Simulation summary

compound	space group	system	theory	remark	result
C out-diffusion at the Si/Ti-terminated TiSi(210) surface	-	axes b < c < a, 1.0 C atoms/nm², from its most stable site 2.15 to 4.3 Å deep to that up to 2.15 Å deep	BEEF-vdW + harmonic transition-state theory on rescaled rev-vdW-DF2 geometries and vibrations	not checked against measurements	log₁₀ k (T = 200 °C, k in s⁻¹) -2.1; log₁₀ k (T = 300 °C, k in s⁻¹) 0.6; log₁₀ k (T = 400 °C, k in s⁻¹) 2.4
HfO$_2$/Si(001) stack	-	added O atom (bonded to 1 H at 0.98 Å and 1 Si at 1.64 Å with an angle of 115°; 0.6 Å into the amorphous HfO2 from the interface) at a Si dangling bond (backed by two Si and one O) with added OH (charge 0; 0.4 Å into the amorphous HfO2 from the interface) in a stack	PBEsol ΔSCF on HSE06 geometries	atoms' shifts narrowly missed their lab check; one small model of the interface	E$_B$ − ⟨E$_B$⟩ for O 1s (average taken inside the amorphous HfO$_2$ without the defect) 1.03 eV; initial-state term of the O 1s XPS chemical shift, measured from the mean peak position within the amorphous HfO$_2$ layer of the model without the defect 0.39 eV; O 1s CLS, screening part (ref. mean line inside defect-free a-HfO$_2$) 0.64 eV
bare ZrN(100) surface	-	ordered monolayer of the thiol C6H6S (R-SH → RS* + ½ H2, R = phenyl), 4.77 molecules per nm², 2 per cell	optB88-vdW on rev-vdW-DF2 geometries	this kind of calculation missed its lab check; such changes were mostly too negative; noisy by about 0.05 eV	work function shift relative to the uncoated surface 0.94 eV
CH$_3$CH(CH$_3$)OH adsorbed on the Ru(0001) surface with 2.5 preadsorbed acetylacetonate ligands per nm²	-	1.59 nm² cell, acac: acetylacetonate	rev-vdW-DF2	this method missed its lab check on clean surfaces	adsorption energy E$_{ads}$ (negative = bound) -0.87 eV
Ag atom dissolved interstitially in amorphous Si$_2$N$_2$O	-	charge +1, mean over cells' lowest sites	r²SCAN	a learned potential made the glass; the guest binds to a flaw of the glass in some cells	Bader charge on the Ag atom 0.66 e; total magnetization 0.0 μB
α-cristobalite SiO2(101) with 4.9 single silanols per nm²	-	reaction O-Fe(C5H5)* + H2O → O-Fe(OH)* + CpH (co-reactant's ligand exchange; following O-H* + FeCp2 → O-Fe(C5H5)* + CpH; the grafted Fe is bonded to one O and one OH of the surface), 1.63 nm² cell	r2SCAN+rVV10	-	length of the newly formed Fe-O bond in the product 1.79 Å; length of the newly formed H-O bond in the product 0.97 Å
ZnTe (F-43m) with P on 6.25% of the Te sites (1.1×10²¹ cm⁻³)	-	periodic array of neutral dopants, at the undoped r2SCAN+rVV10 lattice, no spin-orbit coupling	r²SCAN	not checked against measurements	valence band maximum relative to the Fermi level 0.239 eV; conduction band minimum relative to the Fermi level 2.046 eV
[Pd(C$_5$H$_7$O$_2$)(OH)(H$_2$O)] in water	-	square planar, singlet, ligand bound by 2 carbonyl O; ligand, in any protonation state: acetylacetonate	ωB97M-V/SMD//B3LYP-D4 with 12 explicit outer waters	-	intrinsic atomic orbital charge summed over the explicit outer waters -0.11 e
amorphous In-Ga-O with In:Ga = 2:1	-	Ga atom (bonded to 4 O; 2.93 Å from the defect) at an O vacancy holding two H (charge 0; as two H on metals; the missing O was bonded to 4 In; nearest metals In at 2.2 Å, In at 2.2 Å, In at 2.3 Å, In at 2.4 Å and Ga at 3.7 Å)	r²SCAN	not checked against measurements; a learned potential made the glass; with the core hole its sign may differ	initial-state chemical shift of the Ga 1s binding energy from its mean in the defect-free film 0.23 eV; Ga 1s binding energy shift in the initial-state approximation, relative to the same atom without the defect 0.01 eV
V_In near the Al$_2$O$_3$/In-terminated InP(001) interface	-	9.4 Å into the InP from interface 2, the lower cation-terminated (001) face of InP against Al2O3, at a site bonded to 4 P	HISS	one site in one model; the defect moves or rebonds away from this site; the same calculation in HSE06 missed its lab check	disproportionation energy U_eff for 2 D^q → D^(q+1) + D^(q−1), q = 0 0.09 eV; disproportionation energy U_eff for 2 D^q → D^(q+1) + D^(q−1), q = -1 -0.85 eV; disproportionation energy U_eff for 2 D^q → D^(q+1) + D^(q−1), q = -2 0.61 eV
Si(100) 2×1 with each dimer OH-capped on one atom and H-capped on the other, the OH-capped atoms all on the same side of the row	-	etch step (*Si)2(*SiH)Si(OH) + HF(g) + H2O(g) → (*Si)2SiF(OH) + *SiH2 + H2O(g) (HF breaking the Si-Si dimer bond, with H2O as the proton's relay), 1.18 nm² cell	r2SCAN+rVV10	not checked against measurements; the surface is metastable, as it has a lower form	co-adsorption energy of both molecules before reaction (negative if bound) -1.49 eV
ordered Hf$_{0.5}$Zr$_{0.5}$O$_2$	Pc	substitutional Au on the Hf site (Au$_{Hf}$), net spin 1 μB at charge -4 and 0 μB at charge -5, in a metastable form at charge -4	HISS	one charge is never the lowest (negative U); it has rearranged away from the named sites; an unsure charge correction; the host also self-traps holes; such values missed their lab check	photon energy of vertical emission on hole capture at charge -5, if radiative 3.27 eV; vertical photoionization energy for hole emission from charge state -4 5.58 eV
gallium phosphide	-	Cd–Cd complex (Cd$_{Ga}$–Cd$_{Ga}$), charge -1, spin 1/2, about C2v symmetry, nucleus: Ga with 4 P at 2.33 to 2.37 Å, 4.48 Å from the atom with the most spin, mean of 4 alike	r2SCAN on HSE06 geometries	the isotropic part lacks core polarization; in a test radical the isotropic part was over 25% off the all-electron value	A$_{iso}$(⁶⁹Ga) -19.1 MHz; axial hyperfine coupling constant b of ⁶⁹Ga (with A∥ = a + 2b) -0.70 MHz
reaction RuCp2* + H* → Ru(Cp)* + CpH* on Al/Ru-terminated RuAl(110)	-	-	harmonic transition-state theory on RPBE//rev-vdW-DF2	the path may rise further; a lower path, on which other bonds change too, may exist; only an estimate, as no saddle converged	log10 k$_{fwd}$ (s⁻¹ per site, unit coverages) at 200 °C -4.2; log10 k$_{fwd}$ (s⁻¹ per site, unit coverages) at 300 °C -1.4; log10 k$_{fwd}$ (s⁻¹ per site, unit coverages) at 400 °C 0.6; common logarithm of the rate constant of the back reaction in s⁻¹ per site, at 300 °C and unit coverages -8.8
amorphous In-Zn-O with In:Zn = 1:3	-	In atom (bonded to 6 O; 2.73 Å from the defect) at an O vacancy holding two H (charge +2; as one H on metal and a hydroxyl; the missing O was bonded to 1 In and 3 Zn; nearest metals In at 1.9 Å, Zn at 2.2 Å, Zn at 2.2 Å, Zn at 2.3 Å and In at 3.3 Å)	HSE06 on r2SCAN geometries	such values missed their lab check, which had only other elements; a learned potential made the glass	¹¹⁵In nuclear quadrupole coupling constant (C_Q) -193 MHz
gas-phase dissociative electron attachment e⁻ + Zr(OMe)4(PH3) → Zr(OMe)4⁻ + PH3	-	-	ωB97M-V//ωB97X-D3(BJ)	not checked against measurements	thermochemical threshold at 0 K 0.61 eV
O vacancy in amorphous In–Nb–O with a cation ratio In:Nb of 5:1	-	-	HSE06 (relaxed in HSE06)	a learned potential made the glass; not checked against measurements	σ over sites of the lowest single-hop barrier for vacancy migration, charge +2 0.28 eV
adsorbate-free Cu(110) surface	-	ordered monolayer of the amine C6H7N (R-NH2 → RNH2*, R = phenyl), 4.46 molecules per nm², 2 per cell	rev-vdW-DF2	not checked against measurements	bare-substrate work function 4.73 eV
cubic (zinc-blende) ZnS(110) with a 1:1 H$_2$S:top-layer Zn ratio, one third of the H$_2$S split to SH + H	-	C atom (in C2H5Zn; bonded to 3 H and C) of the adsorbed product of the step S-H* + ZnEt2 → S-ZnEt* + C2H6, coverage 0.82 per nm²	r2SCAN ΔSCF on r2SCAN+rVV10 geometries	not checked against measurements; the surface is metastable, as it has a lower form; the product may have lower forms	C 1s BE shift relative to C bonded to 3 H and C in isolated gas-phase DEZ -1.59 eV; initial-state part of the C 1s shift (relative to C bonded to 3 H and C in gaseous ZnEt2) -0.46 eV; C 1s CLS, final-state part, vs. C bonded to 3 H and C in ZnEt2(g) -1.13 eV
amorphous Ga-Zn-O with Ga:Zn = 1:2	-	Ga atom (bonded to 4 O; 3.43 Å from the defect) at interstitial H (charge -1; as H on metal; nearest metals Zn at 1.6 Å, Ga at 2.9 Å, Zn at 3.0 Å, Zn at 3.2 Å and Ga at 3.4 Å)	LAK on r2SCAN geometries	such values missed their lab check; a learned potential made the glass; usually not the lowest form at this charge	quadrupole interaction constant C_Q of the ⁷¹Ga nucleus 12.9 MHz
reaction of the F⁻ anion with SiF$_3$–NHBH$_2$ (model compound for SiBN) that cleaves the Si–N linkage in water	-	3 further explicit waters, etchant at 1 mol/L, associative path	ωB97M-V/SMD//B3LYP-D4	this method missed its lab check; the change with temperature is unreliable; ωB97M-V's Si-N barriers are far below those from measured etch rates	largest free energy barrier at 80 °C measured from the reactants or any preceding minimum 79.1 kJ/mol; per-bond log10 TST rate (rate in s⁻¹) for 1 M etchant at T = 80 °C 1.2
third transition state in the aqueous cleavage of the Zr-O bond of Zr(OH)3-OZr(OH)3 (a cluster model of ZrO2) by HO2⁻ (keeping its O-O bond)	-	3 further explicit waters, etchant at 1 mol/L, a path on which the metal first binds the new group; at this point: H transfer	B3LYP-D4/C-PCM	-	internuclear distance of the scissile Zr–O bond to the leaving group 2.175 Å; unsigned wavenumber of the imaginary mode 95 cm⁻¹
GaN(0001):F (3 F per 4 top Ga)	-	reaction GaBr* + F* + SiBr4(g) → GaBr2* + SiFBr3(g) at a top Ga atom (originally bonded to 3 N and 3 F), 1.40 nm² cell	r2SCAN+rVV10	not checked against measurements; a state may be metastable; the polar slab has an unscreened field	reaction energy of the ligand's uptake -1.11 eV
diffusion of the Ti self-interstitial along the (101) twin boundary in C54 TiSi2	-	with a the shortest axis and c the longest	RPBE	not checked against measurements; a path might leave an antisite behind; may depend on the cell's width	migration barrier in the easiest direction minus the bulk's, plus the segregation energy 0.12 eV
ordered Ga$_{0.875}$Al$_{0.125}$As	F-43m	substitutional S on the As site (S$_{As}$), an ordered alloy, on the 16e site with 1 Al + 3 Ga neighbours at a mean 2.45 Å	HSE	this method missed its lab check	max. stable charge state q 1 e; q$_{min}$ (lowest stable charge state) 0.00 e
splitting of the Ti–N bond of TiF$_3$-NHTi(OH)$_3$ (a molecular model of the oxidised surface of titanium nitride) on reaction with HCl in water	-	3 further explicit waters, etchant at 1 mol/L, its parts already together, a path on which the metal first binds the new group	B3LYP-D4/C-PCM	this method missed its lab check; the metal has fewer neighbors than in many solids, so may react far more easily than its film; the metal may hold too few waters; ωB97M-V's barriers on metals are below measured ones; forms with a further bridge, which can be much lower, were left out	ΔG at 25 °C from the lower to the upper of the two points defining the ωB97M-V barrier 34.7 kJ/mol
Ag hopping along the Rh/TiN coincidence interface (Rh(111) ∥ TiN(111), Ti-terminated)	-	matched at 16:13 surface cells, rotated by 13.9°, TiN strained by -0.4% and -0.4%	RPBE	the same calculation in r2SCAN missed its lab check; an idealized interface; metastable, as the host can rebuild around the defect	energy of the Ag–vacancy complex on Rh sites above the most stable Ag configuration there 1.23 eV
amorphous Ga-Zn oxide (Ga:Zn = 5:1)	-	O atom (bonded to 3 Ga; 3.47 Å from the defect) at an O vacancy holding one H (charge +1; as H on metal; the missing O was bonded to 3 Ga; nearest metals Ga at 1.7 Å, Ga at 2.7 Å, Ga at 2.8 Å, Ga at 3.1 Å and Ga at 3.4 Å)	r²SCAN	not checked against measurements; a learned potential made the glass; without the cell's charged background, about 0.2 eV higher per unit of positive charge; with the core hole its sign may differ	initial-state chemical shift of the O 1s binding energy from its mean in the defect-free film 0.00 eV; O 1s binding energy shift in the initial-state approximation, relative to the same atom without the defect -0.03 eV
decomposition of surface-bound CHCCCHCO to surface-bound CHCCCHC and oxygen adatom on Ir(100)	-	-	rev-vdW-DF2	-	transition-state C–O bond length for the bond being broken 2.02 Å; rigid-slab imaginary frequency at the first-order saddle point, given as a positive number 328 cm⁻¹; transition-state net Bader charge of the adsorbate -1.23 e; ΔZPE‡ (forward) -0.06 eV
SiF$_3$I* → SiF$_3$* + I* step on ZrSi$_2$(021) with Si termination and axes c < a < b	-	-	harmonic transition-state theory on optB88-vdW//rev-vdW-DF2	the same calculation in rev-vdW-DF2 missed its lab check on barriers; the saddle is mainly another motion than the bond's breaking	decadic logarithm of the forward rate coefficient in s⁻¹ at 200 °C 11.0; decadic logarithm of the forward rate coefficient in s⁻¹ at 300 °C 11.2; decadic logarithm of the forward rate coefficient in s⁻¹ at 400 °C 11.3; common logarithm of the rate constant of the back reaction in s⁻¹ per site, at 300 °C and unit coverages -3.6; reactive sticking coefficient at 300 °C (log10) -1.2
CoF$_2$(110)	-	reaction Co(CH3)* + F* + CH4(g) → Co(CH3)2* + HF(g) at a top Co atom (originally bonded to 5 F), 1.25 nm² cell	RPBE//r2SCAN+rVV10	not checked against measurements; its electronic state is in doubt	reaction energy of the ligand's uptake 1.98 eV
homogeneous gas-phase protolytic reaction between In(CH$_3$)(NH$_2$)$_2$ and NH$_3$ producing In(NH$_2$)$_3$ and CH$_4$	-	-	r2SCAN-D4//ωB97X-D3(BJ)	-	enthalpy change from reactants to products at 298 K -23.8 kJ/mol